Computed values

TlNbWO6 (Imma); DFT-r2SCAN; field gradient Vzz (Tl): -7.53 ×10²¹ V/m²; field gradient's asymmetry (Tl): 0.32; field gradient Vzz (Nb): 3.47 ×10²¹ V/m²; field gradient's asymmetry (Nb): 0.90; quadrupole coupling size (Nb): 26.9 MHz; highest NQR line (Nb): 4.16 MHz
EuMnBi2 (I4/mmm, tetragonal); r2SCAN+rVV10; reflectance (450 nm): 41 %; reflectance (550 nm): 39 %; reflectance (633 nm): 42 %; reflectance (650 nm): 43 %
Fe3NiPt4 (Pmma, orthorhombic); DFT-r2SCAN; field gradient Vzz (Ni): -5.10 ×10²¹ V/m²; field gradient's asymmetry (Ni): 0.66; quadrupole coupling size (Ni): 20.0 MHz; highest NQR line (Ni): 10.7 MHz
C12H22N4O10 (P-1, triclinic); r2SCAN+rVV10; energy above hull: 164 meV/atom; cohesive energy: 4.55 eV/atom; density: 1.58 g/cm³
CaAu6Zn6 (Immm); DFT-r2SCAN; elastic constant (C44): 27.0 GPa; elastic constant (C55): 13.6 GPa; elastic constant (C66): 16.6 GPa
SrZrTiIr2 (I-4m2, tetragonal); DFT-r2SCAN; bulk modulus: 121 GPa
Zr5Fe4Co (P4/mmm); DFT-r2SCAN; states at the Fermi level: 0.51 per eV per atom
VMoP (Pnma, orthorhombic); DFT-r2SCAN; mean Bader charge (V): 0.89 e; mean Bader charge (Mo): 0.53 e; mean Bader charge (P): -1.42 e